Calculated properties

r²SCAN gives pyrochlore cadmium osmate a volume of 12 Å³ per atom.
r²SCAN gives Cd2SnGeP4 (I-4) a mean phonon frequency (Cd) of 99 cm-1, a mean phonon frequency (Sn) of 136 cm-1, a mean phonon frequency (Ge) of 190 cm-1 and a mean phonon frequency (P) of 290 cm-1.
r2SCAN+rVV10 gives CaMg2Sb2 (P-3m1, No. 164) (at 300 K) a median free path (heat carriers) of 49 nm, a median speed (heat carriers) of 2.3 km/s and a median lifetime (heat carriers) of 19 ps.
HSE gives the Ag(3d5/2) photoemission peak of 3R-silver gallium oxide a binding energy from the valence band top of 365.02 eV.